Calculated properties

We ran DFT-PBEsol on a (101̄1) slab of rhombohedral potassium niobium oxide in #148 (thickness t = 9.1 Å) and found that its E_vac − E_VBM is 5.9 eV.
When a (112̄0) slab of rhombohedral ordered Ca₂NCl₀.₅I₀.₅ in #166 (thickness t = 9.2 Å) is calculated with hybrid DFT (HSE06), the E_vac − E_VBM is 3.8 eV.
When a two-dimensional crystal of monoclinic ordered W₀.₄Mo₀.₆S₁.₈Se₀.₂ in #8 (N = 2 layers) is calculated with r²SCAN+D3(BJ) (remark: doubtful), the E_vac − E_VBM is 5.4 eV.
We ran HISS on a film with its surfaces parallel to the (112̄0) planes of ordered In₀.₅Ga₀.₅P₀.₇₅As₀.₂₅ (thickness ≈ 10 Å, indices referred to the ordered cell) and found that its E_vac − E_VBM is 5.7 eV.
We ran hybrid DFT (HSE06) on a (1 1 0) slab of monoclinic Ni₃Ca₂O₈ in #12 (thickness t = 10.0 Å) and found that its E_vac − E_VBM is 6.5 eV.
When a two-dimensional crystal of orthorhombic ScTeI in #59 (N = 2 layers) is calculated with DFT (LDA), the E_vac − E_VBM is 5.4 eV.
We ran DFT-PBEsol on the (11-20) surface of MgTlO6I in P312 (5.2 Å film) and found that its E_vac − E_VBM is 7.3 eV.
We ran rVV10 on a sheet of Mg2NiBr6 in C2/m (2 layers) and found that its E_vac − E_VBM is 6.5 eV.